We ran hybrid DFT (HSE06) on NbFeI$_6$ [P-31m] and found that its band gap by HSE06 is 1.00 eV.
We ran hybrid DFT (HSE06) on ZnNi$_2$HfSb$_2$ [R3m] and found that its band gap by HSE06 is 0.00 eV.
When CrRbCl$_3$ [I4/mcm] is calculated with hybrid DFT (HSE06), the band gap by HSE06 is 1.61 eV.
We ran hybrid DFT (HSE06) on Fe$_3$CsO$_6$ [P312] and found that its band gap by HSE06 is 2.08 eV.